Compound & Symmetry & Functional & Bulk modulus [GPa] \\
\hline
Pt2TiO6 & P42/mnm & r²SCAN & 257 \\